We ran BLYP on the CNTaTi (11-20) surface in No. 160 (thickness t = 4.6 Å) and found that its density of electronic states g(E) within roughly 0.2 eV on either side of the Fermi level is 0.493 states/eV per atom.